DFT results

| Compound | System | Functional | Remark | Result |
|---|---|---|---|---|
| clean (100) surface of TiN | reaction Mn(EtCp)2 → Mn(EtCp)* + EtCp* (Mn(EtCp)2 = bis(ethylcyclopentadienyl)manganese), 1.16 nm² supercell, gas pressure 10 Pa | transition-state theory on optB88-vdW//r²SCAN+rVV10 | r2SCAN+rVV10 missed its lab check on sticking probabilities; a higher saddle may lie on the way; a lower path may exist; a structure isn't fully relaxed; crowded by its periodic images; the adsorbed molecule has a nearly broken bond; the gas's spin state is unsure; the product can fall back, so it assumes a further step that takes 1 s | log10 of the net rate per site in s⁻¹ at 150 °C, ignoring competing reactions 4.2; log10 of the net rate per site in s⁻¹ at 250 °C, ignoring competing reactions 4.2; log10 of the net rate per site in s⁻¹ at 350 °C, ignoring competing reactions 4.1; log10 of the net rate per site in s⁻¹ at 450 °C, ignoring competing reactions 4.1 |
| amorphous HfO2 with 6.7 OH per nm², carrying the product of O-H* + MoCp2H2 → O-MoH(C5H5)2* + H2 | reaction MoH(C5H5)2* + H2 → MoH2(C5H5)2* + H* (with that H on an atom that held the fragment), 1.19 nm² cell | r²SCAN+rVV10 | a product has no bond to the surface, and might desorb; one patch of a glass that a learned potential made; other bonds change too | final-state (FS) bond length of the new H–O bond 0.97 Å; final-state (FS) bond length of the new Mo–H bond 1.69 Å |
| Cu(100) surface with a c(2×2) half layer of Cl in fourfold hollows | reaction RuO4 → RuO3* + O*, 1.01 nm² supercell | r²SCAN+rVV10 | other bonds change too; the saddle may be that of another motion | Ru–O separation at the saddle point for the bond that breaks 3.40 Å; lower bound on the magnitude of the imaginary vibrational frequency at the transition state 55 1/cm |
| bare tungsten(110) | reaction MoOCl4 → MoOCl3* + Cl* at a full inhibitor layer of butanethiol (bound by BuSH → C4H9S* + ½ H2; 6.1 per nm²), less one molecule per cell,, 1.48 nm² supercell | rev-vdW-DF2//r²SCAN+rVV10 | not checked against measurements; from a constrained structure, not a true saddle; other bonds change too; the inhibitors move aside, over an unknown barrier; the reference layer relaxed to a lower form | ΔE‡ relative to the separated reactants -3.33 eV; activation energy from the adsorbed state 0.08 eV |
| bare ruthenium(0001) | reaction CH3O3S* → CH3O2S* + O* at a full inhibitor layer of methanesulfonic acid (bound by MeSO3H → CH3SO3* + ½ H2; 5.7 per nm²), 1.57 nm² supercell | transition-state theory on rev-vdW-DF2//r²SCAN+rVV10 | r2SCAN+rVV10 missed its lab check on layers' densities and losses; faster ways of decomposing weren't searched; the product can fall back, so it assumes a further step that takes 1 s; the products may lie far above their lowest places; with estimated vibrations | log10 of the net rate per site in s⁻¹ at 150 °C, ignoring competing reactions -11.0; log10 of the net rate per site in s⁻¹ at 250 °C, ignoring competing reactions -8.6; log10 of the net rate per site in s⁻¹ at 350 °C, ignoring competing reactions -7.0; log10 of the net rate per site in s⁻¹ at 450 °C, ignoring competing reactions -5.8 |
| a-SiO$_{2}$ with a surface OH coverage of 4.1 per nm² | reaction OH* + Si(OH)(OtBu)3 → C12H27O4Si* + H2O (Si(OH)(OtBu)3 = tris(tert-butoxy)(hydroxy)silane) at a full inhibitor layer of (dimethylamino)trimethylsilane (bound by SiMe3(NMe2) + H* → SiC3H9* + C2H7N; 2.8 per nm²), 1.45 nm² supercell | ωB97M-V//r²SCAN+rVV10 | not checked against measurements; one patch of a glass that a learned potential made; the slab has a lower form | ΔE‡ relative to the separated reactants 1.78 eV; activation energy from the adsorbed state 2.61 eV; ΔE$_{TS}$ = E$_{TS}$(with inhibitor) − E$_{TS}$(without inhibitor), best site on each surface 1.83 eV; net reaction energy with reactants and products at infinite separation 1.45 eV |
| a-Al$_{2}$O$_{3}$ with a surface OH coverage of 7.2 per nm² | H2 adsorbed on a full inhibitor layer of butanoic acid (bound by nPrCOOH + OH* → C4H7O2* + H2O; 4.5 per nm²), 1.11 nm² supercell | HSE06-D3(BJ)//r²SCAN+rVV10 | r2SCAN+rVV10 missed its lab check on layers' densities and losses; one patch of a glass that a learned potential made; the reference surface relaxed to a lower form; the slab has a lower form | molecular adsorption energy, E(surface + molecule) − E(surface) − E(molecule) -0.08 eV |
| amorphous InGaZnO4 with 6.9 OH per nm² | reaction Hf(MeCp)2Me(OMe) → Hf(MeCp)2(OMe)* + Me* (with one of the surface's OH pulled off it and onto the Hf in the product's settled form, so that the unit has no bond to the surface; Hf(MeCp)2Me(OMe) = methoxo(methyl)bis(methylcyclopentadienyl)hafnium), 1.16 nm² cell | rev-vdW-DF2//r²SCAN+rVV10 | not checked against measurements; a product has no bond to the surface, and might desorb; one patch of a glass that a learned potential made; the slab has a lower form | ΔE, separated reactants → adsorbed products, annealed surface -2.30 eV |
| Si(110), with one H on each top Si atom | reaction Si-H* + Ru(tmm)(CO)3 → Si-Ru(CO)3(tmm·H)* (Ru(tmm)(CO)3 = tricarbonyl(trimethylenemethane)ruthenium), 1.25 nm² cell, gas at 10 Pa | transition-state theory on optB88-vdW//r²SCAN+rVV10 | r2SCAN+rVV10 missed its lab check on sticking probabilities; from a constrained structure, not a true saddle; the product can fall back, so it assumes a further step that takes 1 s; with estimated vibrations | log10 of the net rate per site in s⁻¹ at 150 °C, ignoring competing reactions -14.1; log10 of the net rate per site in s⁻¹ at 250 °C, ignoring competing reactions -13.8; log10 of the net rate per site in s⁻¹ at 350 °C, ignoring competing reactions -13.6; log10 of the net rate per site in s⁻¹ at 450 °C, ignoring competing reactions -13.5 |